Computed values

We ran DFT (r2SCAN) on a C interstitial defect in beta-gallium oxide [No. 12] (overall spin moment 1 μB when the defect charge is +3, 0 μB when it is +2, metastable arrangement when it is +3) (remark: one charge is never the lowest (negative U); such energies were too low in their lab check) and found that its vertical luminescence energy for conduction-band electron capture, initial defect charge +3 is 0.75 eV.
When Co on Zr's site in monoclinic ZrO2 [P21/c] (net spin 5 μB at charge +2 and 4 μB at charge +1) is calculated with HISS (remark: the same atoms are lower as another defect; the spin is unsure; such values missed their lab check), the vertical luminescence energy for conduction-band electron capture, initial defect charge +2 is 3.86 eV.
We ran hybrid DFT (HSE06) on Si-site Pt in beta-silicon nitride [No. 176] (total spin moment of 1 μB in the +1 charge state and 0 μB in the 0 charge state) (remark: such energies were too low in their lab check) and found that its vertical luminescence energy for conduction-band electron capture, initial defect charge +1 is 4.31 eV, its vertical excitation energy from the defect level to the CBM, initial charge state 0 is 5.52 eV, its Eem for hole capture at q = 0 (vertical, if radiative) is 0.25 eV and its vertical optical transition energy for hole ionization at q = +1 is 1.46 eV.
When a C self-interstitial in 4H-silicon carbide (overall spin moment 2 μB when the defect charge is 0, 1 μB when it is -1, metastable arrangement when it is -1) is calculated with DD-r2SCAN (remark: the spin is unsure; such values missed their lab check), the vertical luminescence energy for conduction-band electron capture, initial defect charge 0 is 0.14 eV, the vertical excitation energy from the defect level to the CBM, initial charge state -1 is 0.84 eV, the Eem for hole capture at q = -1 (vertical, if radiative) is 2.67 eV and the vertical optical transition energy for hole ionization at q = 0 is 3.36 eV.
When B on Si's site next to In on Si's site in diamond cubic Si [Fd-3m] (net spin 0 μB at charge 0 and 1 μB at charge -1) is calculated with DD-r2SCAN (remark: the spin is unsure; such values missed their lab check), the vertical luminescence energy for conduction-band electron capture, initial defect charge 0 is 0.82 eV, the vertical excitation energy from the defect level to the CBM, initial charge state -1 is 1.01 eV, the Eem for hole capture at q = -1 (vertical, if radiative) is 0.13 eV and the vertical optical transition energy for hole ionization at q = 0 is 0.32 eV.
We ran HISS on an Au interstitial defect in alpha-alumina [No. 167] (overall spin moment 0 μB when the defect charge is +1, 1 μB when it is 0, metastable arrangement when it is +1) (remark: one charge is never the lowest (negative U); such values missed their lab check) and found that its vertical luminescence energy for conduction-band electron capture, initial defect charge +1 is 1.38 eV, its vertical excitation energy from the defect level to the CBM, initial charge state 0 is 4.46 eV, its Eem for hole capture at q = 0 (vertical, if radiative) is 4.98 eV and its vertical optical transition energy for hole ionization at q = +1 is 8.06 eV.
When Hf-site Ba in m-hafnium oxide (total spin moment of 1 μB in the +1 charge state and 0 μB in the 0 charge state) is calculated with hybrid DFT (HSE06) (remark: such energies were too low in their lab check), the vertical luminescence energy for conduction-band electron capture, initial defect charge +1 is 3.56 eV.
We ran DFT (r2SCAN) on a substitutional Co atom in diamond-cubic germanium [No. 227] (total spin moment of 1 μB in the 0 charge state and 2 μB in the -1 charge state) (remark: may be a broken-symmetry spin state; depends on the cell's size; such energies were too low in their lab check) and found that its vertical luminescence energy for conduction-band electron capture, initial defect charge 0 is 0.26 eV, its vertical excitation energy from the defect level to the CBM, initial charge state -1 is 0.31 eV, its Eem for hole capture at q = -1 (vertical, if radiative) is 0.13 eV and its vertical optical transition energy for hole ionization at q = 0 is 0.19 eV.